First-principles data

Calculations on the reaction N-H* + SiMe3(NHSiMe3) → N-SiMe2(NHSiMe3)* + CH4 (first ligand exchange) on β-Si3N4(0001) with 6.0 NH2 and 6.0 NH per nm² (1.50 nm² cell) with r²SCAN+rVV10 yield a d_Si–N (newly formed bond, final state) of 1.72 Å.